DFT results

Compound  Symmetry  System  Method  Remark  Result
diamond cubic Si  Fd-3m  In on Si's site next to interstitial O, net spin 1 μB at charge 0 and 0 μB at charge -1  r2SCAN  the pair isn't bound at some charges; such energies were too low in their lab check  vertical emission energy for radiative capture of an electron by the defect in charge state 0 0.30 eV; vertical valence-band-to-defect transition energy, initial charge 0 0.47 eV
α-quartz SiO₂  #154  carbon at the oxygen position next to phosphorus at the silicon position (CO–PSi), net spin 2 μB at charge +1 and 1 μB at charge 0  DD-r2SCAN  such values missed their lab check  vertical emission energy for radiative capture of an electron by the defect in charge state +1 4.09 eV; vertical photoionization energy for electron emission from charge state 0 6.88 eV; vertical PL energy, valence band hole captured by the defect at q = 0 3.70 eV; vertical valence-band-to-defect transition energy, initial charge +1 6.49 eV
cubic Y₂O₃  -  nickel at the yttrium position (NiY), on the Y site with 6 O neighbours at a mean 2.28 Å, net spin 1 μB at charge -2 and 0 μB at charge -3, in a metastable form at charge -3  HISS  it has rearranged away from the named sites; a lower electronic state was found; one charge would lose its carrier to a band; the host also self-traps holes; such values missed their lab check  vertical PL energy, valence band hole captured by the defect at q = -3 5.12 eV
monoclinic Ga₂O₃  -  gold at the gallium position (AuGa), on the Ga site with 6 O neighbours at a mean 2.00 Å, net spin 0 μB at charge +2 and 1 μB at charge +1  DD-r2SCAN  such values missed their lab check  vertical emission energy for radiative capture of an electron by the defect in charge state +2 2.26 eV; vertical photoionization energy for electron emission from charge state +1 5.01 eV
4H-SiC  P63mc  Ga on Si's site next to vanadium (V, which isn't a vacancy) on Si's site, on the hexagonal site of Si and the quasi-cubic site of Si, net spin 0 μB at charge 0 and 1 μB at charge -1  DD-r2SCAN  such values missed their lab check  vertical emission energy for radiative capture of an electron by the defect in charge state 0 1.46 eV; vertical photoionization energy for electron emission from charge state -1 2.18 eV; vertical PL energy, valence band hole captured by the defect at q = -1 1.33 eV; vertical valence-band-to-defect transition energy, initial charge 0 2.05 eV
sapphire (Al₂O₃)  -  carbon at the oxygen position next to hydrogen in an interstitial position (C(O)–Hᵢ), net spin 1 μB at charge 0 and 0 μB at charge -1  r2SCAN  such energies were too low in their lab check  vertical emission energy for radiative capture of an electron by the defect in charge state 0 2.61 eV; vertical photoionization energy for electron emission from charge state -1 5.63 eV; vertical PL energy, valence band hole captured by the defect at q = -1 1.52 eV; vertical valence-band-to-defect transition energy, initial charge 0 4.54 eV
m-HfO₂  -  sulfur at the oxygen position next to hydrogen in an interstitial position (S(O)–Hᵢ), on the O site with 3 Hf neighbours at a mean 2.08 Å, net spin 1 μB at charge 0 and 0 μB at charge -1  DD-r2SCAN  one charge is never the lowest (negative U); the host also self-traps holes; such values missed their lab check  vertical PL energy, valence band hole captured by the defect at q = -1 1.68 eV; vertical valence-band-to-defect transition energy, initial charge 0 5.21 eV
β-Si₃N₄  -  boron at the silicon position next to carbon at the silicon position (BSi–CSi), net spin 2 μB at charge +1 and 1 μB at charge 0, in a metastable form at charge +1  DD-r2SCAN  such values missed their lab check  vertical emission energy for radiative capture of an electron by the defect in charge state +1 4.89 eV; vertical valence-band-to-defect transition energy, initial charge +1 2.06 eV
anatase TiO₂  #141  cobalt at the titanium position (CoTi), net spin 1 μB at charge 0 and 2 μB at charge -1, in a metastable form at charge -1  DD-r2SCAN  the same atoms are lower as another defect; a lower electronic state was found; the host also self-traps holes; such values missed their lab check  vertical PL energy, valence band hole captured by the defect at q = -1 0.64 eV; vertical valence-band-to-defect transition energy, initial charge 0 2.59 eV
wurtzite AlN  -  aluminum on the nitrogen site (AlN), net spin 2 μB at charge 0 and 1 μB at charge -1  HISS  such values missed their lab check  vertical emission energy for radiative capture of an electron by the defect in charge state 0 1.32 eV; vertical photoionization energy for electron emission from charge state -1 2.77 eV; vertical PL energy, valence band hole captured by the defect at q = -1 3.85 eV; vertical valence-band-to-defect transition energy, initial charge 0 5.30 eV
m-ZrO₂  -  gallium at the zirconium position (GaZr), net spin 3 μB at charge +2 and 2 μB at charge +1  HISS  the same atoms are lower as another defect; such values missed their lab check  vertical emission energy for radiative capture of an electron by the defect in charge state +2 3.98 eV
ordered Hf₀.₅Zr₀.₅O₂  #7  iron at the hafnium position (FeHf), net spin 5 μB at charge -1 and 4 μB at charge -2  DD-r2SCAN  the host also self-traps holes; such values missed their lab check  vertical PL energy, valence band hole captured by the defect at q = -2 2.86 eV; vertical valence-band-to-defect transition energy, initial charge -1 4.88 eV
monoclinic ZnGaInO₄  #10  aluminum at the gallium position next to fluorine in an interstitial position (Al(Ga)–Fᵢ), with its cations ordered, net spin 1 μB at charge 0 and 0 μB at charge -1  HISS  such values missed their lab check  vertical emission energy for radiative capture of an electron by the defect in charge state 0 0.95 eV; vertical photoionization energy for electron emission from charge state -1 3.88 eV; vertical PL energy, valence band hole captured by the defect at q = -1 0.17 eV; vertical valence-band-to-defect transition energy, initial charge 0 3.10 eV
rock salt MgO  -  carbon at the oxygen position (CO), net spin 1 μB at charge +3 and 2 μB at charge +2, in a metastable form at charge +3  HISS  it has rearranged away from the named sites; one charge is never the lowest (negative U); such values missed their lab check  vertical emission energy for radiative capture of an electron by the defect in charge state +3 3.40 eV; vertical valence-band-to-defect transition energy, initial charge +3 4.41 eV
bixbyite In₂O₃  #206  osmium at the indium position (OsIn), on the In site with 6 O neighbours at a mean 2.19 Å, net spin 2 μB at charge +3 and 3 μB at charge +2, in a metastable form at charge +2  DD-r2SCAN  the host also self-traps holes; such values missed their lab check  vertical PL energy, valence band hole captured by the defect at q = +2 0.25 eV; vertical valence-band-to-defect transition energy, initial charge +3 2.46 eV
wurtzite ZnO  P63mc  Cu on Zn's site, net spin 2 μB at charge +1 and 1 μB at charge 0  r2SCAN  such energies were too low in their lab check  vertical emission energy for radiative capture of an electron by the defect in charge state +1 0.79 eV; vertical valence-band-to-defect transition energy, initial charge +1 0.47 eV
zinc blende InP  #216  rhodium at the indium position (RhIn), net spin 2 μB at charge 0 and 3 μB at charge -1  DD-r2SCAN  the spin is unsure; such values missed their lab check  vertical emission energy for radiative capture of an electron by the defect in charge state 0 0.47 eV; vertical photoionization energy for electron emission from charge state -1 0.82 eV; vertical PL energy, valence band hole captured by the defect at q = -1 0.65 eV; vertical valence-band-to-defect transition energy, initial charge 0 1.01 eV
sinoite (Si₂N₂O)  -  titanium at the silicon position (TiSi), net spin 2 μB at charge -2 and 1 μB at charge -3, in a metastable form at charge -2  r2SCAN  one charge is never the lowest (negative U); a lower electronic state was found; such energies were too low in their lab check  vertical emission energy for radiative capture of an electron by the defect in charge state -2 1.13 eV; vertical photoionization energy for electron emission from charge state -3 3.31 eV; vertical PL energy, valence band hole captured by the defect at q = -3 2.32 eV; vertical valence-band-to-defect transition energy, initial charge -2 4.49 eV
wurtzite GaN  P63mc  Be on Ga's site next to a vacancy of Ga, net spin 1 μB at charge +1 and 0 μB at charge 0, in a metastable form at charge 0  HISS  the same atoms are lower as another defect; such values missed their lab check  vertical emission energy for radiative capture of an electron by the defect in charge state +1 1.10 eV; vertical photoionization energy for electron emission from charge state 0 2.65 eV; vertical PL energy, valence band hole captured by the defect at q = 0 1.41 eV; vertical valence-band-to-defect transition energy, initial charge +1 2.96 eV
zinc-blende GaP  F-43m  Ir on Ga's site, net spin 1 μB at charge +1 and 0 μB at charge 0  r2SCAN  the spin is unsure; such energies were too low in their lab check  vertical emission energy for radiative capture of an electron by the defect in charge state +1 1.12 eV; vertical photoionization energy for electron emission from charge state 0 1.56 eV; vertical PL energy, valence band hole captured by the defect at q = 0 0.29 eV; vertical valence-band-to-defect transition energy, initial charge +1 0.73 eV
cubic C  #227  rhodium at a substitutional site (RhC), net spin 0 μB at charge +1 and 1 μB at charge 0  HISS  such values missed their lab check  vertical emission energy for radiative capture of an electron by the defect in charge state +1 2.51 eV; vertical photoionization energy for electron emission from charge state 0 3.21 eV; vertical PL energy, valence band hole captured by the defect at q = 0 2.81 eV; vertical valence-band-to-defect transition energy, initial charge +1 3.50 eV
rutile SnO2  P42/mnm  Co on Sn's site, net spin 3 μB at charge 0 and 4 μB at charge -1, in a metastable form at charge 0  r2SCAN  a lower electronic state was found; such energies were too low in their lab check  vertical emission energy for radiative capture of an electron by the defect in charge state 0 0.19 eV; vertical valence-band-to-defect transition energy, initial charge 0 1.59 eV